Formula; Case; Theory; Remark; Result
Si(111) with a monolayer of H (one on each outermost Si atom); etch step (*Si)SiHCl2 + HF(g) + H2O(g) → *SiH + H2O(g) + SiHCl2F(g) (HF breaking the last Si-Si back bond, with H2O as the proton's relay), cell area 1.15 nm²; transition-state theory on rev-vdW-DF2//r2SCAN+rVV10; "r2SCAN+rVV10 missed its lab check on barriers; a lower path may exist"; "common logarithm of the rate coefficient in s⁻¹ for crossing the barrier from the adsorbed state at 25 °C -20.1; common logarithm of the rate coefficient in s⁻¹ for crossing the barrier from the adsorbed state at 250 °C -7.0; common logarithm of the rate coefficient in s⁻¹ for crossing the barrier from the adsorbed state at 600 °C 0.0"
SiO₂(101) surface (α-cristobalite) bearing 4.9 OH/nm² as single silanols; reaction O-H* + SiH3(NiPr2) → O-SiH3* + HNiPr2 (first ligand exchange), 1.63 nm² supercell; transition-state theory on HSE06-D3(BJ)//r2SCAN+rVV10; r2SCAN+rVV10 missed its lab check on barriers; "log10 of the rate coefficient in s⁻¹ for crossing the barrier out of the adsorbed state at 100 °C 6.3; log10 of the rate coefficient in s⁻¹ for crossing the barrier out of the adsorbed state at 200 °C 7.5; log10 of the rate coefficient in s⁻¹ for crossing the barrier out of the adsorbed state at 300 °C 8.3; log10 of the rate coefficient in s⁻¹ for crossing the barrier out of the adsorbed state at 400 °C 8.9"
clean Si0.5Ge0.5(001)-2×1, strained to the lattice of Si (−2.0%); reaction GeH4(g) → GeH3* + H* (dissociative adsorption) at the two atoms of one dimer (bare Si and bare Si), 2.36 nm² cell; transition-state theory on r2SCAN+rVV10; "this method missed its lab check on barriers; one random arrangement of the alloy"; "log10 of the rate coefficient in s⁻¹ for crossing the barrier out of the adsorbed state at 800 °C 10.0; log10 of the rate coefficient in s⁻¹ for crossing the barrier out of the adsorbed state at 1000 °C 10.4"